| Compound | Symmetry | Case | Theory | Result |
|---|---|---|---|---|
| rhombohedral La3Au3SbP2H3 | R3, rhombohedral | - | SevenNet-0+D3(BJ) (machine-learned potential) | ΔE_f -0.81 eV atom⁻¹ |
| tetragonal Y2ScAg | P4mm, tetragonal | in the Y2ScZn lattice | r²SCAN | ρ_ph(300 K) in the ab plane 72.11 μΩ·cm; phonon-limited electrical resistivity ρ_c at 300 K 190.9 μΩ·cm; electron-phonon coupling strength λ 0.777; conduction-electron mean free path at 300 K 1.657 nm |